DFT results

DFT (PBEsol) predicts that polar orthorhombic (Pca21) Hf0.5Zr0.5O2 with Y on 12.5% of the cation sites and Nb on 12.5% of the cation sites (stress-free, single Hf12Zr12Y4Nb4O64 special quasirandom structure, collective polarization reversal through the Pbcm intermediate with oxygen crossing the cation planes) (remark: not checked against measurements) has a polarization reversal barrier of 130.3 meV per formula unit, a ΔE(reversed − initial), same dopant site occupancy of 0.6 meV per formula unit and a ferroelectric polarization Ps along c, half of the total reversal 2P_s of 66.9 μC/cm². transition-state theory on HSE06-D3(BJ)//r²SCAN+rVV10 with a ωB97M-V cluster correction gives the etch step (*O)2SiF2 + H2O(g) → (*O)SiF2(OH) + *OH (H2O breaking the Si-O back bond; once the site has reacted with 1 HF) on SiO2 (amorphous, free surface OH: 1.4 nm⁻²) (site: Si, initial bonds: F 1.58 Å, F 1.58 Å, O 1.59 Å, O 1.60 Å, bond broken: 1.60 Å, cell area: 1.45 nm²) (remark: r2SCAN+rVV10 missed its lab check on barriers; one patch of a glass that a learned potential made; one site of one small amorphous model; the surface is metastable, as it has a lower form) a common logarithm of the rate in s⁻¹ per empty site for crossing the barrier from the gas at 1 Torr and 25 °C of -10.1, a common logarithm of the rate in s⁻¹ per empty site for crossing the barrier from the gas at 1 Torr and 250 °C of -4.9, a common logarithm of the rate in s⁻¹ per empty site for crossing the barrier from the gas at 1 Torr and 600 °C of -2.0, a log₁₀ of the surface reaction rate constant k (s⁻¹) from the adsorbed state at 25 °C of -6.1, a log₁₀ of the surface reaction rate constant k (s⁻¹) from the adsorbed state at 250 °C of 1.4 and a log₁₀ of the surface reaction rate constant k (s⁻¹) from the adsorbed state at 600 °C of 5.4.